formula	space group	case	functional	density of states within about 0.4 eV of the Fermi level [states/eV per atom]
Rh4Ge3Si	Pm	Pb substituting for Ge (site 3 of 3), 1 in 12	HISS	0.312
BaCaGa2Si2	P6_3/mmc	neutral antisite Ga on the Si sublattice, 36-atom supercell	r2SCAN+SOC	0.355